DFT results

Compound; System; Method; Remark; Result
clean W(110); "reaction MoF6 → MoF5* + F* at a full inhibitor layer of (dimethylamino)trimethylsilane (bound by SiMe3(NMe2) → SiC5H14N* + ½ H2; 2.0 per nm²), 1.48 nm² cell"; r²SCAN+rVV10; "an unconfirmed saddle; the inhibitors move aside, over an unknown barrier"; "QTAIM charge of the reacting W atom at the transition state 0.48 e; QTAIM charge of the reacting Mo atom at the transition state 1.80 e; QTAIM charge of the reacting F atom at the transition state -0.73 e"
clean TiN(100) surface; "reaction [C3H3N2]* + Ru(tmm)(CO)3 → [C3H3N2]Ru(tmm)(CO)2* + CO (Ru(tmm)(CO)3 = tricarbonyl(trimethylenemethane)ruthenium) at a full inhibitor layer of imidazole (bound by imidazole → C3H3N2* + ½ H2; 3.9 per nm²), 1.78 nm² cell, gas at 10 Pa"; transition-state theory on rev-vdW-DF2//r²SCAN+rVV10; "not checked against measurements; a higher saddle may lie on the way; from a constrained structure, not a true saddle; its electronic state is in doubt; other bonds change too; the top may be a constrained point on the way into the layer; with estimated vibrations"; "log10 of the rate constant of the reverse reaction in s⁻¹ at 250 °C 5.6; decadic logarithm of the reaction probability per incident molecule at 250 °C -15.6"
a-Al2O3 (7.2 OH/nm²); "MoO2Cl2 adsorbed on a full inhibitor layer of (dimethylamino)dimethyl(octyl)silane (bound by SiMe2(nOct)(NMe2) + H* → SiC10H23* + C2H7N; 2.7 per nm²), less one molecule per cell,, 1.11 nm² cell"; HSE06-D3(BJ)//r²SCAN+rVV10; "not checked against measurements; it binds more strongly between the inhibitors; one patch of a glass that a learned potential made; the slab has a lower form"; energy change on adsorption of the intact molecule (negative if bound) -0.64 eV
bare Ru(0001); "bis(acetylacetonato)dicarbonylruthenium adsorbed on a full inhibitor layer of bis(dimethylamino)dimethylsilane (bound by SiMe2(NMe2)2 → SiC6H17N2* + ½ H2; 1.9 per nm²), 1.57 nm² cell, gas at 10 Pa"; transition-state theory on r²SCAN+rVV10; "not checked against measurements; with estimated vibrations"; log10(equilibrium coverage) of the molecularly adsorbed species at 250 °C, as a fraction of sites and with reactions neglected -8.2
OH-terminated amorphous Ta2O5 (4.7 OH per nm²) carrying O-Ru(C5H5)(CO)2* formed via O-H* + RuCpEt(CO)2 → O-Ru(C5H5)(CO)2* + C2H6; reaction Ru(C5H5)(CO)2* + H2 → RuH(C5H5)(CO)2* + H* (with that H on an atom that held the fragment, and then RuC7H6O2 leaves to the gas), 1.27 nm² cell; r²SCAN+rVV10; "one patch of a glass that a learned potential made; the slab has a lower form"; "length of the new H-O bond in the product 0.98 angstrom; length of the new Ru-H bond in the product 1.61 angstrom"
wurtzite CoO(0001) with 5.7 bridging OH per nm² (a model of native cobalt oxide); "reaction Ru(tmm)(CO)3 → Ru(tmm)(CO)2* + CO (Ru(tmm)(CO)3 = tricarbonyl(trimethylenemethane)ruthenium) at a full inhibitor layer of ethanol (bound by EtOH + OH* → C2H5O* + H2O; 5.7 per nm²), less one molecule per cell,, 1.40 nm² cell, gas at 10 Pa"; transition-state theory on r²SCAN+rVV10; "not checked against measurements; from a constrained structure, not a true saddle; with estimated vibrations"; "log10(A / s⁻¹) for the reaction from the adsorbed state at 250 °C 13.0; lg(k/s⁻¹) for the reaction starting from the adsorbed state, 250 °C -11.4"
a-HfO2 (6.7 OH/nm²); "reaction [C7H8N]* + HfCl4 → Cl* + [C7H8N]HfCl3 at a full inhibitor layer of p-toluidine (bound by toluidine + OH* → C7H8N* + H2O; 4.2 per nm²), 1.19 nm² cell"; rev-vdW-DF2//r²SCAN+rVV10; "not checked against measurements; an unconfirmed saddle; one patch of a glass that a learned potential made"; "ΔE_TS (vs. separated reactants) 0.96 eV; transition-state energy relative to the adsorbed state 1.31 eV"
Si0.5Ge0.5(100):OH,H with OH on Si and H on Ge in each dimer, alternating sides along the row; reaction O-H* + MoO2Cl2 → O-MoOCl2(OH)*, 1.22 nm² cell, gas at 10 Pa; transition-state theory on optB88-vdW//r²SCAN+rVV10; "r2SCAN+rVV10 missed its lab check on sticking probabilities; a lower, reacted state exists; one random arrangement of the alloy; the product can fall back, so it assumes a further step that takes 1 s; with estimated vibrations"; "base-10 logarithm of the per-site net rate in s⁻¹ at 150 °C, assuming no competing reactions -1.4; base-10 logarithm of the per-site net rate in s⁻¹ at 250 °C, assuming no competing reactions -3.8; base-10 logarithm of the per-site net rate in s⁻¹ at 350 °C, assuming no competing reactions -5.5; base-10 logarithm of the per-site net rate in s⁻¹ at 450 °C, assuming no competing reactions -6.7"